Computed values

| formula | method | interfacial work of separation [J/m²] | shortest interatomic distance across the interface [Å] | interface dipole [eV] |
|---|---|---|---|---|
| CaMg2As2 (0001)/GdNbO4 (22-1) interface, fit 2 | r2SCAN+rVV10 | 0.942 | 1.88 | -0.191 |
| Fm-3m K2S(110) on F-43m ScNiBi(110), fit 2 | r2SCAN+rVV10 | 0.794 | 2.29 | -2.52 |